Pb₃Fe₂Te₂O₁₂ (space group Cc), (11-1)-oriented surface by r²SCAN -> surface energy 0.64 J/m2
NaCrW2O8 (space group P2/c) by r²SCAN+U -> net magnetic moment 0.00 μB/atom
CaLa8Ir4 (space group C2/m) by r²SCAN -> formation energy -0.62 eV/atom
TiTeSe (space group P3m1) by r²SCAN+D4 -> formation energy -1.08 eV/atom
WPd₇ (space group I4/mmm) by r²SCAN -> net magnetic moment 0.00 μB/atom
Ag16Cu8RhO4(PO4)7 (space group P1) by r²SCAN -> calculated band gap 0.49 eV
A-type Pr₂O₃, (01-11)-oriented surface by the study of adsorption in HSE06+D4 (starting from r²SCAN's structures) -> adsorption energy of H by HSE06+D4 0.862 eV
Pb₈HfZr₄Ti₃O₂₄ (space group I4mm) by r²SCANh -> net magnetic moment 0.00 μB/atom
Zr₃GaO (space group Cmcm), (130)-oriented surface by r²SCAN -> adsorption energy of whole H2 in r2SCAN -0.49 eV
weberite-type La₃TaO₇ (space group Cmcm), interstitial magnesium by r²SCAN (remark: for that concentration alone) -> binding energy of one added Mg atom -1.27 eV
LiAlGeS₄ (space group I-4) by the study of doping limits (r²SCAN+rVV10, against HSE06's band edges) -> n-type doping limit below the conduction-band bottom 1.01 eV, p-type doping limit above the valence-band top 1.38 eV, lower doping limit 1.01 eV
CaZn₂(PO₄)₂ (space group P-1) by HSE06 -> formation energy -2.41 eV/atom
YTa₃N₆ (space group P2₁/m) by r²SCAN -> volume 11.1 Å³/atom
EuNiN (space group Pnma), neutral N vacancy, N-rich by r²SCAN -> formation energy 2.70 eV
Mg₂SiO₄ (space group Fd-3m) by r²SCAN -> net magnetic moment 0.00 μB/atom
Cu₂BeSiTe₄ (space group I-42m), (211)-oriented surface by r²SCAN+rVV10 -> surface energy 0.55 J/m2